## the aqueous cleavage of the Al-N bond of Al(OH)2(H2O)-NHAl(OH)2(H2O) (a cluster model of AlN) by Cl⁻, 3 further explicit waters, etchant at 1 mol/L, a path on which the metal first binds the new group
ωB97M-V/SMD//B3LYP-D4 results
remark: this method missed its lab check; includes the metal's uptake of water; the metal may hold too few waters; forms with a further bridge, which can be much lower, were left out
ΔE_el(separated reactants → reactant complex): -70.8 kJ mol⁻¹
electronic energy of the Al–Cl bond-forming first transition state with respect to the separated reactants: -66.5 kJ mol⁻¹
electronic energy ΔE of the intact-bond intermediate with a new non-aqua ligand on the metal, measured from the isolated reactants: -59.4 kJ mol⁻¹
ΔE_elec of the Al–N bond-breaking transition state TS2 vs. separated reactants: -14.7 kJ mol⁻¹
electronic energy of the product complex relative to the isolated reactants: -94.0 kJ mol⁻¹

## aqueous-phase scission of the Si-O linkage by HF2⁻ in the Si(CH3)(OH)2-OH cluster representing an organosilicate low-κ dielectric, 3 extra explicit H2O, [etchant] = 1 M, associative pathway
ωB97M-V/SMD//B3LYP-D4 results
remark: this method missed its lab check
ΔE_el(separated reactants → reactant complex): -56.5 kJ mol⁻¹
TS1 electronic energy relative to infinitely separated reactants (Si-F bond forming, H transferring): -2.3 kJ mol⁻¹
relative electronic energy of the first intermediate (adduct, separated reactants = 0): -23.6 kJ mol⁻¹
TS2 electronic energy (2 × H transfer, vs. free reactants): -8.9 kJ mol⁻¹
E_elec rel. to isolated reactants (2nd intermediate, adduct): -36.5 kJ mol⁻¹
ΔE(IM3, adduct) relative to separated reactants: -34.9 kJ mol⁻¹

## rupture of the Si–N linkage upon OH⁻ attack on Si(OH)3–NH2 (a molecular model of silicon nitride) in aqueous media, 4 extra explicit H2O, [etchant] = 1 M, associative pathway
ωB97M-V/SMD//B3LYP-D4 results
remark: this method missed its lab check
ΔE_el(separated reactants → reactant complex): -85.8 kJ mol⁻¹
TS1 electronic energy relative to infinitely separated reactants (Si-O bond forming, H transferring): -26.5 kJ mol⁻¹
relative electronic energy of the first intermediate (adduct, separated reactants = 0): -76.7 kJ mol⁻¹
TS2 electronic energy (H transfer, vs. free reactants): -47.8 kJ mol⁻¹
E_elec rel. to isolated reactants (2nd intermediate, adduct): -79.3 kJ mol⁻¹
electronic energy of the hydrogen-transfer transition state (TS3) referenced to the infinitely separated reactants: -69.1 kJ mol⁻¹

## Ge-S bond oxidation in an aqueous medium with H2O2 as the oxidizing agent (GeS2 represented by a GeH2(OH)-SGeH3 cluster), extra explicit H2O: 3, etchant: 1 mol/L, reaction type: multistep oxidation
ωB97M-V/SMD//B3LYP-D4 results
remark: this method missed its lab check
ΔE_el(separated reactants → reactant complex): -39.2 kJ mol⁻¹
electronic energy of the first intermediate relative to the separated reactants (with the bond whole after the oxidant has split): -112.1 kJ/mol
TS2 electronic energy (2 × H transfer, vs. free reactants): -104.6 kJ mol⁻¹
electronic energy of the second intermediate relative to the separated reactants (with the bond whole after the oxidant has split): -160.0 kJ/mol
electronic energy of the third intermediate relative to the separated reactants (adduct after the oxidant has split): -150.4 kJ/mol
electronic energy of the fourth transition state relative to the separated reactants (Ge-S breaks and H transfer): -137.7 kJ/mol

## aqueous cleavage of the Si-O bond of SiH(SiH3)2-OH (a cluster model of silicon) by HF with H3O⁺, associative mechanism, 3 additional explicit waters, preformed etchant complex at 1 mol/L
ωB97M-V/SMD//B3LYP-D4 results
remark: this method missed its lab check
ΔE_el(separated reactants → reactant complex): -38.8 kJ mol⁻¹
electronic energy of the first transition state (Si–F bond formation with 3 hydrogen transfers) with respect to the isolated reactants: -11.1 kJ mol⁻¹
electronic energy ΔE of the addition intermediate referenced to the free reactants: -48.2 kJ mol⁻¹
electronic energy of the product complex relative to the isolated reactants: -61.6 kJ mol⁻¹

## HF-mediated In–As bond scission in the InAs model cluster InCl2(H2O)-AsH2 in water, 3 additional explicit water molecules, 1 M etchant, pathway in which the metal first binds the incoming group
ωB97M-V/SMD//B3LYP-D4 results
remark: this method missed its lab check; includes the metal's uptake of water; the metal may hold too few waters
ΔE_el(separated reactants → reactant complex): -44.4 kJ mol⁻¹
TS1 electronic energy relative to infinitely separated reactants (In-F bond forming, H transferring): -25.8 kJ mol⁻¹
electronic energy of the first intermediate (bond intact, new non-water ligand on the metal) relative to the separated reactants: -45.2 kJ mol⁻¹
TS2 electronic energy (H transfer, vs. free reactants): 19.6 kJ mol⁻¹
electronic energy change from separated reactants to the second intermediate, in which the metal has gained a ligand other than water and the bond is still intact: -44.6 kJ mol⁻¹
electronic energy of the product complex relative to the isolated reactants: -34.1 kJ mol⁻¹

## the aqueous cleavage of the In-O bond of In(OH)2(H2O)-OZn(OH)(H2O)2 (a cluster model of an oxide of In, Ga, Zn or Sn, such as IGZO or ITO) by HF2⁻, 3 further explicit waters, etchant at 1 mol/L, a path on which the metal first binds the new group
ωB97M-V/SMD//B3LYP-D4 results
remark: this method missed its lab check; includes the metal's uptake of water; the metal may hold too few waters; forms with a further bridge, which can be much lower, were left out
ΔE_el(separated reactants → reactant complex): -105.3 kJ mol⁻¹
electronic energy of the In–F bond-forming first transition state with respect to the separated reactants: -78.1 kJ mol⁻¹
electronic energy of the first intermediate (bond intact, new non-water ligand on the metal) relative to the separated reactants: -123.6 kJ mol⁻¹
electronic energy at the second saddle point (forming In···F bond) with the separated reactants taken as zero: -95.8 kJ mol⁻¹
electronic energy change from separated reactants to the second intermediate, in which the metal has gained a ligand other than water and the bond is still intact: -126.1 kJ mol⁻¹
electronic energy change from the separate reactants to transition state 3 (2 hydrogen transfers): -80.8 kJ mol⁻¹

## Si–O bond cleavage in Si(OH)2F-OSiH3 (a cluster model of SiO2) by H2PO4⁻ in aqueous solution, 3 extra explicit H2O, [etchant] = 1 M, associative pathway
ωB97M-V/SMD//B3LYP-D4 results
remark: this method missed its lab check
ΔE_el(separated reactants → reactant complex): -59.2 kJ mol⁻¹
electronic energy of the Si–O bond-forming first transition state with respect to the separated reactants: -52.4 kJ mol⁻¹
relative electronic energy of the first intermediate (adduct, separated reactants = 0): -63.5 kJ mol⁻¹
TS2 electronic energy (H transfer, vs. free reactants): -27.5 kJ mol⁻¹
E_elec rel. to isolated reactants (2nd intermediate, adduct): -28.8 kJ mol⁻¹
electronic energy change from the separated reactants to transition state 3 (Si-O bond dissociation): -23.9 kJ mol⁻¹

## the aqueous cleavage of the Ge-Ge bond of Ge(GeH3)3-GeH3 (a cluster model of germanium) by OH⁻, 3 further explicit waters, etchant at 1 mol/L, direct path with no adduct
ωB97M-V/SMD//B3LYP-D4 results
remark: this method missed its lab check
ΔE_el(separated reactants → reactant complex): -29.1 kJ mol⁻¹
electronic energy of the first transition state relative to the separated reactants (Ge-O forms, Ge-Ge breaks and H transfer): 33.8 kJ/mol
electronic energy of the post-cleavage intermediate (new group on the central atom) minus the sum of the electronic energies of the isolated reactants: 28.2 kJ mol⁻¹
TS2 electronic energy (H transfer, vs. free reactants): 69.3 kJ mol⁻¹
electronic energy of the product complex relative to the isolated reactants: 0.3 kJ mol⁻¹

## the aqueous cleavage of the Si-N bond of Si(NHSiH3)2(NH2)-NH2 (a cluster model of silicon nitride) by F⁻, 3 further explicit waters, etchant at 1 mol/L, associative path
ωB97M-V/SMD//B3LYP-D4 results
remark: this method missed its lab check
ΔE_el(separated reactants → reactant complex): -42.2 kJ mol⁻¹
electronic energy of the Si–F bond-forming first transition state with respect to the separated reactants: -19.5 kJ mol⁻¹
relative electronic energy of the first intermediate (adduct, separated reactants = 0): -41.9 kJ mol⁻¹
TS2 electronic energy (H transfer, vs. free reactants): -28.5 kJ mol⁻¹
E_elec rel. to isolated reactants (2nd intermediate, adduct): -47.4 kJ mol⁻¹
electronic energy change from the separated reactants to transition state 3 (Si-N bond dissociation): -7.8 kJ mol⁻¹

## the aqueous cleavage of the W-O bond of WO2(OH)-OWO2OH (a cluster model of WO3) by OH⁻, 1 further explicit water, etchant at 1 mol/L, hydrolysis
ωB97M-V/SMD//B3LYP-D4 results
remark: this method missed its lab check; includes the metal's uptake of water; the metal may hold too few waters; with so few waters the separated reactants lie too high, so the etchant seems too reactive; forms with a further bridge, which can be much lower, were left out
ΔE_el(separated reactants → reactant complex): -178.6 kJ mol⁻¹
electronic energy of the W–O bond-breaking TS with respect to the isolated reactants: -166.5 kJ mol⁻¹
electronic energy of the product complex relative to the isolated reactants: -168.6 kJ mol⁻¹

## the aqueous cleavage of the Ge-O bond of Ge(OH)3-OSi(OH)3 (a cluster model of SiGe's oxide) by H2O2 (keeping its O-O bond), 3 further explicit waters, etchant at 1 mol/L, associative path
ωB97M-V/SMD//B3LYP-D4 results
remark: this method missed its lab check
ΔE_el(separated reactants → reactant complex): -65.1 kJ mol⁻¹
TS1 electronic energy relative to infinitely separated reactants (Ge-O bond forming, H transferring): -19.4 kJ mol⁻¹
relative electronic energy of the first intermediate (adduct, separated reactants = 0): -27.3 kJ mol⁻¹
TS2 electronic energy (H transfer, vs. free reactants): -14.9 kJ mol⁻¹
E_elec rel. to isolated reactants (2nd intermediate, adduct): -20.6 kJ mol⁻¹
electronic energy change from the separated reactants to transition state 3 (Ge-O bond dissociation): -18.5 kJ mol⁻¹

## rupture of the Si–N linkage upon NH2O⁻ attack on Si(NH2)3–NHSiH3 (a molecular model of silicon nitride) in aqueous media, 3 extra explicit H2O, [etchant] = 1 M, associative pathway
ωB97M-V/SMD//B3LYP-D4 results
remark: this method missed its lab check
ΔE_el(separated reactants → reactant complex): -43.9 kJ mol⁻¹
electronic energy of the Si–O bond-forming first transition state with respect to the separated reactants: -15.7 kJ mol⁻¹
relative electronic energy of the first intermediate (adduct, separated reactants = 0): -47.1 kJ mol⁻¹
TS2 electronic energy (H transfer, vs. free reactants): -7.0 kJ mol⁻¹
E_elec rel. to isolated reactants (2nd intermediate, adduct): -14.0 kJ mol⁻¹
electronic energy change from the separated reactants to transition state 3 (Si-N bond dissociation): -12.1 kJ mol⁻¹

## H3PO4-assisted hydrolysis of the Si–N bond in the silicon nitride cluster model Si(NH2)2F-NHSiH3 in aqueous solution, 3 extra explicit H2O, [etchant] = 1 M, associative pathway
ωB97M-V/SMD//B3LYP-D4 results
remark: this method missed its lab check
ΔE_el(separated reactants → reactant complex): -55.6 kJ mol⁻¹
electronic energy of the Si–O bond-forming first transition state with respect to the separated reactants: -57.6 kJ mol⁻¹
relative electronic energy of the first intermediate (adduct, separated reactants = 0): -98.0 kJ mol⁻¹
TS2 electronic energy (2 × H transfer, vs. free reactants): -77.3 kJ mol⁻¹
E_elec rel. to isolated reactants (2nd intermediate, adduct): -142.1 kJ mol⁻¹
relative electronic energy of TS3 (Si–O bond forming, separated reactants = 0): -113.6 kJ mol⁻¹

## aqueous oxidation of the Si-H bond of SiH(SiH3)2-H (a cluster model of silicon) by H2O2 with HCl, +3 explicit H2O, [preassociated etchant] = 1 M, one-step oxidation
ωB97M-V/SMD//B3LYP-D4 results
remark: this method missed its lab check
ΔE_el(separated reactants → reactant complex): -15.9 kJ mol⁻¹
electronic energy of the product complex relative to the isolated reactants: -456.6 kJ mol⁻¹

## aqueous cleavage of the Sn-O bond of Sn(OH)3-OSn(OH)3 (a cluster model of SnO2) by oxalic acid, 3 additional explicit water molecules, 1 M etchant, pathway in which the metal first binds the incoming group
ωB97M-V/SMD//B3LYP-D4 results
remark: this method missed its lab check; includes the metal's uptake of water; the metal may hold too few waters; forms with a further bridge, which can be much lower, were left out
ΔE_el(separated reactants → reactant complex): -125.7 kJ mol⁻¹
TS1 electronic energy relative to infinitely separated reactants (Sn-O bond forming, H transferring): -113.4 kJ mol⁻¹
electronic energy of the first intermediate (bond intact, new non-water ligand on the metal) relative to the separated reactants: -159.6 kJ mol⁻¹
TS2 electronic energy (H transfer, vs. free reactants): -143.6 kJ mol⁻¹
electronic energy change from separated reactants to the second intermediate, in which the metal has gained a ligand other than water and the bond is still intact: -158.0 kJ mol⁻¹
relative electronic energy of TS3 (Sn–O bond forming, separated reactants = 0): -155.7 kJ mol⁻¹

## Ge–Si bond oxidation by peracetic acid in water (GeH2(OH)–SiH3 cluster model of SiGe), extra explicit H2O: 3, etchant: 1 mol/L, reaction type: multistep oxidation
ωB97M-V/SMD//B3LYP-D4 results
remark: this method missed its lab check
ΔE_el(separated reactants → reactant complex): -34.8 kJ mol⁻¹
electronic energy of the Si–O bond-forming first transition state with respect to the separated reactants: 17.0 kJ mol⁻¹
electronic energy of the intermediate relative to the separated reactants (with the bond whole): 1.5 kJ/mol
electronic energy of the second transition state relative to the separated reactants (Ge-O forms, Ge-Si breaks, O-O breaks and 2 H transfers): 23.8 kJ/mol
electronic energy of the product complex relative to the isolated reactants: -499.9 kJ mol⁻¹

## NH3-mediated Sn–O bond hydrolysis in Sn(OH)3–OSn(OH)3 (SnO2 cluster model) in water, reactants plus 3 explicit H2O, etchant conc. 1 M, hydrolysis route
ωB97M-V/SMD//B3LYP-D4 results
remark: this method missed its lab check; includes the metal's uptake of water; the metal may hold too few waters; forms with a further bridge, which can be much lower, were left out
ΔE_el(separated reactants → reactant complex): -194.2 kJ mol⁻¹
electronic energy of the Sn–O bond-breaking TS with respect to the isolated reactants: -149.9 kJ mol⁻¹
electronic energy of the product complex relative to the isolated reactants: -157.8 kJ mol⁻¹

## aqueous-phase reaction in which the HO2⁻ anion oxidizes the Si-H bond of a Si(SiH3)3-H cluster used to model silicon, extra explicit H2O: 3, etchant: 1 mol/L, reaction type: multistep oxidation
ωB97M-V/SMD//B3LYP-D4 results
remark: this method missed its lab check
ΔE_el(separated reactants → reactant complex): -34.1 kJ mol⁻¹
electronic energy of the Si–O bond-forming first transition state with respect to the separated reactants: -25.4 kJ mol⁻¹
electronic energy ΔE of the addition intermediate referenced to the free reactants: -36.4 kJ mol⁻¹
electronic energy of the product complex relative to the isolated reactants: -459.6 kJ mol⁻¹

## oxidation of the silicon model compound Si(SiH3)F2–H at the Si–H bond with AcOOH in water, extra explicit H2O: 3, etchant: 1 mol/L, reaction type: multistep oxidation
ωB97M-V/SMD//B3LYP-D4 results
remark: this method missed its lab check
ΔE_el(separated reactants → reactant complex): -33.3 kJ mol⁻¹
TS1 electronic energy relative to infinitely separated reactants (Si-O bond forming, H transferring): -18.2 kJ mol⁻¹
electronic energy ΔE of the addition intermediate referenced to the free reactants: -29.3 kJ mol⁻¹
electronic energy of the second transition state relative to the separated reactants (H-O forms, Si-H breaks, O-O breaks and H transfer): 23.1 kJ/mol
electronic energy of the product complex relative to the isolated reactants: -506.4 kJ mol⁻¹

## HF-induced Si–Si bond scission in the silicon model cluster Si(SiH3)2(OH)–SiH3 in the aqueous phase, 6 extra explicit H2O, [etchant] = 1 M, associative pathway
ωB97M-V/SMD//B3LYP-D4 results
remark: this method missed its lab check
ΔE_el(separated reactants → reactant complex): -35.4 kJ mol⁻¹
electronic energy of the Si–F bond-forming first transition state with respect to the separated reactants: -13.9 kJ mol⁻¹
relative electronic energy of the first intermediate (adduct, separated reactants = 0): -19.7 kJ mol⁻¹
electronic energy of TS2 (Si–Si bond cleavage) relative to separated reactants: 23.3 kJ mol⁻¹
electronic energy of IM2 (bond cleaved, new group attached to the centre) with respect to the isolated reactants: 19.4 kJ mol⁻¹
electronic energy of the hydrogen-transfer transition state (TS3) referenced to the infinitely separated reactants: 31.5 kJ mol⁻¹

## aqueous cleavage of the Si-O bond of Si(OH)2-O in the ring Si(OH)2O(SiH2O)2 (a cluster model of strained SiO2) by water (helped by H3PO4), 3 extra explicit H2O, [etchant] = 1 M, associative pathway
ωB97M-V/SMD//B3LYP-D4 results
remark: this method missed its lab check
ΔE_el(separated reactants → reactant complex): -39.2 kJ mol⁻¹
electronic energy of the Si–O bond-forming first transition state with respect to the separated reactants: 0.9 kJ mol⁻¹
relative electronic energy of the first intermediate (adduct, separated reactants = 0): -13.3 kJ mol⁻¹
TS2 electronic energy (H transfer, vs. free reactants): 5.4 kJ mol⁻¹
E_elec rel. to isolated reactants (2nd intermediate, adduct): 3.9 kJ mol⁻¹
ΔE_el(TS3, Si–O cleavage + H transfer) vs. separated reactants: 13.7 kJ mol⁻¹

## Si nitride Si-N bond cleavage by HF + H3O⁺ (SiF3-N(SiH3)2 cluster, water as solvent), associative mechanism, 3 additional explicit waters, preformed etchant complex at 1 mol/L
ωB97M-V/SMD//B3LYP-D4 results
remark: this method missed its lab check
ΔE_el(separated reactants → reactant complex): -30.4 kJ mol⁻¹
TS1 electronic energy relative to infinitely separated reactants (Si-F bond forming, H transferring): -25.9 kJ mol⁻¹
relative electronic energy of the first intermediate (adduct, separated reactants = 0): -55.6 kJ mol⁻¹
TS2 electronic energy (H transfer, vs. free reactants): -37.8 kJ mol⁻¹
E_elec rel. to isolated reactants (2nd intermediate, adduct): -69.8 kJ mol⁻¹
electronic energy change from the separated reactants to transition state 3 (Si-N bond dissociation): -48.6 kJ mol⁻¹

## H3PO4-mediated Sn–O bond scission in the SnO2 model cluster Sn(OH)3-OSn(OH)3 in water, 3 additional explicit water molecules, 1 M etchant, pathway in which the metal first binds the incoming group
ωB97M-V/SMD//B3LYP-D4 results
remark: this method missed its lab check; includes the metal's uptake of water; the metal may hold too few waters; forms with a further bridge, which can be much lower, were left out
ΔE_el(separated reactants → reactant complex): -133.9 kJ mol⁻¹
TS1 electronic energy relative to infinitely separated reactants (Sn-O bond forming, H transferring): -119.0 kJ mol⁻¹
electronic energy of the first intermediate (bond intact, new non-water ligand on the metal) relative to the separated reactants: -142.1 kJ mol⁻¹
TS2 electronic energy (2 × H transfer, vs. free reactants): -133.8 kJ mol⁻¹
electronic energy change from separated reactants to the second intermediate, in which the metal has gained a ligand other than water and the bond is still intact: -191.9 kJ mol⁻¹
electronic energy change from the separated reactants to transition state 3 (Sn-O bond dissociation): -143.1 kJ mol⁻¹

## Si–O bond cleavage in SiF3-OSi(OH)3 (a cluster model of SiO2) by H2PO4⁻ in aqueous solution, 3 extra explicit H2O, [etchant] = 1 M, associative pathway
ωB97M-V/SMD//B3LYP-D4 results
remark: this method missed its lab check
ΔE_el(separated reactants → reactant complex): -67.6 kJ mol⁻¹
relative electronic energy of the first intermediate (adduct, separated reactants = 0): -100.3 kJ mol⁻¹
electronic energy at the second saddle point (forming Si···O bond) with the separated reactants taken as zero: -79.5 kJ mol⁻¹
E_elec rel. to isolated reactants (2nd intermediate, adduct): -97.9 kJ mol⁻¹
electronic energy of the hydrogen-transfer transition state (TS3) referenced to the infinitely separated reactants: -80.4 kJ mol⁻¹
ΔE(IM3, adduct) relative to separated reactants: -81.7 kJ mol⁻¹

## the aqueous cleavage of the Si-Si bond of Si(SiH3)F2-SiH3 (a cluster model of silicon) by water (helped by F⁻), 3 further explicit waters, etchant at 1 mol/L, associative path
ωB97M-V/SMD//B3LYP-D4 results
remark: this method missed its lab check
ΔE_el(separated reactants → reactant complex): -41.8 kJ mol⁻¹
electronic energy of the first transition state (Si–O bond formation with 2 hydrogen transfers) with respect to the isolated reactants: -14.8 kJ mol⁻¹
relative electronic energy of the first intermediate (adduct, separated reactants = 0): -58.2 kJ mol⁻¹
electronic energy of TS2 (Si–Si bond cleavage) relative to separated reactants: -2.7 kJ mol⁻¹
electronic energy of IM2 (bond cleaved, new group attached to the centre) with respect to the isolated reactants: -8.5 kJ mol⁻¹
electronic energy of the hydrogen-transfer transition state (TS3) referenced to the infinitely separated reactants: 0.2 kJ mol⁻¹

## aqueous-phase Si–C scission by HF in the Si(OH)3-CH(SiH3)2 cluster model of SiC or SiCO, 3 extra explicit H2O, [etchant] = 1 M, associative pathway
ωB97M-V/SMD//B3LYP-D4 results
remark: this method missed its lab check
ΔE_el(separated reactants → reactant complex): -36.6 kJ mol⁻¹
electronic energy of the Si–F bond-forming first transition state with respect to the separated reactants: -5.6 kJ mol⁻¹
electronic energy ΔE of the addition intermediate referenced to the free reactants: -15.4 kJ mol⁻¹
electronic energy at the second saddle point (breaking Si···C bond, 2 transfers of H) with the separated reactants taken as zero: 74.8 kJ mol⁻¹
electronic energy of the product complex relative to the isolated reactants: -132.0 kJ mol⁻¹

## the aqueous cleavage of the Si-Si bond of SiH3-SiH3 (a cluster model of silicon) by water (helped by H3PO4), 3 further explicit waters, etchant at 1 mol/L, direct path with no adduct
ωB97M-V/SMD//B3LYP-D4 results
remark: this method missed its lab check
ΔE_el(separated reactants → reactant complex): -20.8 kJ mol⁻¹
electronic energy of the first transition state relative to the separated reactants (Si-O forms, Si-Si breaks and H transfer): 88.3 kJ/mol
electronic energy of the post-cleavage intermediate (new group on the central atom) minus the sum of the electronic energies of the isolated reactants: 90.9 kJ mol⁻¹
TS2 electronic energy (3 × H transfer, vs. free reactants): 96.4 kJ mol⁻¹
electronic energy of the product complex relative to the isolated reactants: -90.7 kJ mol⁻¹

## cleavage of the Si–O bond in the Hf silicate model cluster Si(OH)3-OHf(OH)3 by aqueous OH⁻, 3 extra explicit H2O, [etchant] = 1 M, associative pathway
ωB97M-V/SMD//B3LYP-D4 results
remark: this method missed its lab check; includes the metal's uptake of water; the metal may hold too few waters; forms with a further bridge, which can be much lower, were left out
ΔE_el(separated reactants → reactant complex): -184.0 kJ mol⁻¹
electronic energy of the Si–O bond-forming first transition state with respect to the separated reactants: -100.8 kJ mol⁻¹
relative electronic energy of the first intermediate (adduct, separated reactants = 0): -111.1 kJ mol⁻¹
TS2 electronic energy (H transfer, vs. free reactants): -110.8 kJ mol⁻¹
E_elec rel. to isolated reactants (2nd intermediate, adduct): -144.3 kJ mol⁻¹
electronic energy change from the separated reactants to transition state 3 (Si-O bond dissociation): -130.1 kJ mol⁻¹

## Ge–Si hydrolysis (cluster: GeH2(OH)-SiH3, model for: SiGe, reagent and solvent: water), pure water, 3 explicit water molecules added, direct reaction, no adduct formed
ωB97M-V/SMD//B3LYP-D4 results
remark: this method missed its lab check
ΔE_el(separated reactants → reactant complex): -28.9 kJ mol⁻¹
electronic energy of the first transition state relative to the separated reactants (Ge-O forms, Ge-Si breaks and H transfer): 130.5 kJ/mol
electronic energy of the post-cleavage intermediate (new group on the central atom) minus the sum of the electronic energies of the isolated reactants: 114.4 kJ mol⁻¹
TS2 electronic energy (2 × H transfer, vs. free reactants): 122.1 kJ mol⁻¹
electronic energy of the product complex relative to the isolated reactants: -42.1 kJ mol⁻¹

## aqueous cleavage of the Ge-O bond of Ge(GeH3)3-OGeH3 (a cluster model of germanium's native oxide) by OH⁻, 3 extra explicit H2O, [etchant] = 1 M, associative pathway
ωB97M-V/SMD//B3LYP-D4 results
remark: this method missed its lab check
ΔE_el(separated reactants → reactant complex): -38.7 kJ mol⁻¹
TS1 electronic energy relative to infinitely separated reactants (Ge-O bond forming, H transferring): -25.4 kJ mol⁻¹
electronic energy ΔE of the addition intermediate referenced to the free reactants: -40.7 kJ mol⁻¹
electronic energy of the product complex relative to the isolated reactants: -48.7 kJ mol⁻¹

## Ga-N bond breaking by HF(aq) plus H3O⁺(aq) in GaN modeled as a Ga(OH)2(H2O)-NHGa(OH)2(H2O) cluster, 3 more waters included explicitly, 1 mol dm⁻³ etchant with its components already associated, metal first takes up the new ligand
ωB97M-V/SMD//B3LYP-D4 results
remark: this method missed its lab check; includes the metal's uptake of water; the metal may hold too few waters; forms with a further bridge, which can be much lower, were left out
ΔE_el(separated reactants → reactant complex): -111.0 kJ mol⁻¹
electronic energy of the Ga–F bond-forming first transition state with respect to the separated reactants: -97.6 kJ mol⁻¹
electronic energy ΔE of the intact-bond intermediate with a new non-aqua ligand on the metal, measured from the isolated reactants: -155.4 kJ mol⁻¹
ΔE_elec of the Ga–N bond-breaking transition state TS2 vs. separated reactants: -66.8 kJ mol⁻¹
electronic energy of the product complex relative to the isolated reactants: -155.9 kJ mol⁻¹